Al6NiRh2Ru3 (space group C2/m, monoclinic), neutral V_Ru defect (14-fold site), supercell of 24 atoms; PBE; density of states N(E) averaged over approximately E_F ± 0.4 eV 0.318 states/eV per atom
MoSnS4 (space group P-6m2, hexagonal); rev-vdW-DF2; a-axis lattice constant 3.386 Å; c 12.08 Å
ordered Ta0.5Nb0.5C (space group P4/mmm, tetragonal); PBEsol (remark: doubtful: it includes the strain energy of another functional's geometry); ΔE_mix vs. Fm-3m TaC and Fm-3m NbC -3.128 meV/atom
GeSi5 (space group I-4m2, tetragonal), neutral Si_Ge defect, 30-atom cell, Si-rich growth conditions; PBEsol; formation energy 0.0 eV
A15 Mo3Ga (space group Pm-3n); PW91; density of states N(E) averaged over approximately E_F ± 0.4 eV 0.447 states/eV per atom
ordered Hf0.5Ti0.5Si2(010) (space group Amm2, orthorhombic), slab thickness = 3.6 Å; PBE; density of states N(E) averaged over approximately E_F ± 0.2 eV 1.127 states/eV per atom
Ti3Sr2BaO9 (space group P-3m1, trigonal); SevenNet-0 (machine-learned potential); atomic volume 13 A^3/atom
alpha-La2S3(010), slab thickness = 6.1 Å; PBEsol+D3; VBM depth below vacuum 4.7 eV
CuInSe2 (space group R3m), (11-20) surface, 8.2 Å film; PBEsol; average nearest-neighbor distance ⟨d_NN⟩ 2.419 Å; separation of the film's two opposite outermost atomic planes 6.689 Å; min. internuclear distance 2.314 Å
TiSiN2O (space group P21, monoclinic); PBE; average distance d_avg from Ti to the 4 nearest atoms 1.897 Å
L12 FePd3, Co_Fe defect, 1/8 substitution; PBE; a-axis lattice constant 3.885 Å; average distance from the impurity site to the 12 nearest atoms 2.749 Å; volumetric strain based on volume per atom -0.200 %
RuScBiTiO6 (space group R3, rhombohedral); HSE06; calculated band gap 2.6 eV